1. GaIr7 in Fm-3m: HSE06 compression modulus 359 GPa
2. PdRb2F6 in Fm-3m, (111) face, 9.9 Å film: r2SCAN+D3(BJ)-ATM calculated Eg 2.86 eV
3. Cd8Se5Te3 in Pm, P substituting for Se (site 1 of 5), 1 in 10: HSE06 calculated largest spacing between adjacent energy levels near the Fermi level 1.109 eV, calculated occupied-unoccupied gap 0.000 eV
4. Ag2BaGeS4 in I222, neutral Ge monovacancy, 32-atom cell: r2SCANh calculated occupied-unoccupied gap 0.000 eV